Computed values

DFT-r2SCAN predicts that Y2Pd4CuGa3 (P-4m2) has a formation energy per atom of -0.8 eV/atom.
DFT-r2SCAN predicts that NaLiMgO2 (P3m1) has a formation energy per atom of -2.2 eV/atom.
DFT-r2SCAN gives Mg8Pt2Ga (C2/m) a formation energy per atom of -0.5 eV/atom.
DFT-r2SCAN gives Zr2NiPdCu2In2 (P-4m2) a formation energy per atom of -0.5 eV/atom.
DFT-r2SCAN gives ScPt2Ga (P63/mmc) a formation energy per atom of -1.1 eV/atom.
r2SCAN+rVV10 gives HgIn5Br6 (C2/m) a formation energy per atom of -0.6 eV/atom.
DFT-r2SCAN gives Y5ZnS4 (I4/m) a formation energy per atom of -1.9 eV/atom.
DFT-r2SCAN gives SrCaGa4O8 (Imm2) a formation energy per atom of -2.4 eV/atom.